Compound	Space group	Case	Functional	Result
Ag₂Bi₂Ca	P2₁/m	-	r²SCAN+rVV10	Ag–Bi nearest-neighbor distance 2.74 Å; distance between nearest silver atoms 2.89 Å; Ca–Ag nearest-neighbor distance 3.23 Å
CaFeO₆Te	P312	-	r²SCAN+U	saturation magnetization 0.41 T
BiInTl	P-6m2	-	r²SCAN+rVV10	plasma frequency ω_p 6.70 eV; Fermi-surface rms average of v_F 10.5 ×10⁵ m/s; interconnect figure of merit ρλ 12.4 ×10⁻¹⁶ Ω m²; minimum plasma frequency 6.52 eV; ħω_p (max) 7.04 eV; best-axis ρλ 11.0 ×10⁻¹⁶ Ω m²
BaGe₂Ni₂	I4/mmm	-	DFT-r2SCAN	volume-normalised absorption cross-section of a small spherical particle in water over 400–700 nm 26 μm²/μm³; volume-normalised absorption cross-section of a small spherical particle in water over 700–1350 nm 6.7 μm²/μm³
C20H32CdN4O6S2	P-1	-	r²SCAN+rVV10	m_e* (2° from [001]) 6.9 m_0
CrRhCl6	C2	-	r²SCAN+U+rVV10	effective mass of electrons at an angle of 5° to [101] 2.0 m_0; effective mass of electrons at an angle of 6° to [10−1] 6.7 m_0; b-axis electron effective mass 7.9 m_0
Ga₂Sn₃	R-3c	Sn-119 Moessbauer spectrometry	DFT-r2SCAN	δ_IS (Sn, rel. to CaSnO₃ or SnO₂) 2.79 mm/s; Mössbauer quadrupole splitting of tin -0.57 mm/s; Sn-site V_zz 6.63 ×10²¹ V/m²; asymmetry parameter η of the Sn EFG tensor 0.52
MnN₅Sr₅	C2/m	-	DFT-r2SCAN	pressure coefficient of the band gap dE_g/dP 7.3 meV/GPa; theoretical slope of E_g versus the natural logarithm of volume -0.34 eV; theoretical direct-gap volume deformation potential a_V -0.56 eV; logarithmic derivative of the magnetic moment with respect to volume 1.47; bulk modulus 47.0 GPa
AuI₆Na	P-1	-	r²SCAN+rVV10 shifted to the HSE06 gap	real part of the refractive index at 589 nm with the electric field 42° off the a axis 2.42; principal index of refraction at λ = 589 nm with vibration direction 44° from c 2.89; real part of the refractive index at 589 nm with the electric field 48° off the a axis 3.65
Mo₃VZr₂	R-3m	-	DFT-r2SCAN	Zr-site V_zz -0.13 ×10²¹ V/m²; asymmetry parameter η of the Zr EFG tensor 0.00; Zr quadrupolar coupling constant C_Q (absolute value) 0.553 MHz; max. NQR freq. (Zr) 0.166 MHz; V-site V_zz -1.71 ×10²¹ V/m²; asymmetry parameter η of the V EFG tensor 0.00
BaMgZn₃	P4₂/mmc	-	DFT-r2SCAN	Ba-site V_zz 2.91 ×10²¹ V/m²; asymmetry parameter η of the Ba EFG tensor 0.00; Ba quadrupolar coupling constant C_Q (absolute value) 16.6 MHz; max. NQR freq. (Ba) 8.30 MHz; Mg-site V_zz 1.76 ×10²¹ V/m²; asymmetry parameter η of the Mg EFG tensor 1
Hf₂InTa	P4/mmm	-	DFT-r2SCAN	Hf–Ta nearest-neighbor distance 2.94 Å; Hf–In nearest-neighbor distance 3.07 Å
2H-LiNbSe2	P63/mmc	-	DFT-r2SCAN	energy separation ΔE to the next valence band 0.51 eV
C₁₀H₁₂N₂NiO₆S₂	P-1	-	r²SCAN+rVV10	mean N Bader volume 12.1 Å³; mean H Bader volume 4.3 Å³; mean Ni Bader volume 8.8 Å³; mean C Bader volume 10.1 Å³; mean O Bader volume 15.9 Å³; mean S Bader volume 13.7 Å³
Cu₂Hf₃Zn₉	Immm	-	DFT-r2SCAN	theoretical energy band gap 0.00 eV
CaPdF4	I-4m2	-	DFT-r2SCAN	electron density-of-states effective mass 3.8 m_0; effective conduction band density of states (300 K) 1.9e+20 per cm³; energy separation between the two lowest conduction bands 4.73 eV; effective mass of a hole (m*_h) 5.4 m_0; valence band DOS mass 14 m_0; N_v at 300 K 1.4e+21 per cm³
CsI₃V	P6₃/mmc	-	r²SCAN+SOC	magneto-crystalline anisotropy energy density K_MCA -0.21 MJ/m³; MAE -0.26 meV per magnetic atom
YThPd6	P4/mmm	-	DFT-r2SCAN	volume-normalised absorption cross-section of a small spherical particle in water over 400–700 nm 7.4 μm²/μm³; volume-normalised absorption cross-section of a small spherical particle in water over 700–1350 nm 2.2 μm²/μm³
WAl4	Cm	-	DFT-r2SCAN	ΔE_f -0.15 eV per atom
BaGe₂PtSi	I4mm	-	DFT-r2SCAN	ΔE_f -0.65 eV per atom
Cl₆Cs₂KMn	I4/mmm	-	r²SCAN+U+rVV10	opposite-spin valence band edge below the VBM 0.61 eV; width of the fully spin-polarized energy window above the CBM 2.61 eV
RbAg3S2	C2/m	-	DFT-r2SCAN	C46 6.7 GPa
LiRuF5	C2/c	-	DFT-r2SCAN	mean Li Bader volume 3.2 Å³; mean Ru Bader volume 10.7 Å³; mean F Bader volume 15.1 Å³
CuPdPtRh	P4mm	-	DFT-r2SCAN	ε′(633 nm) -18; dielectric loss factor ε″ at 633 nm wavelength 24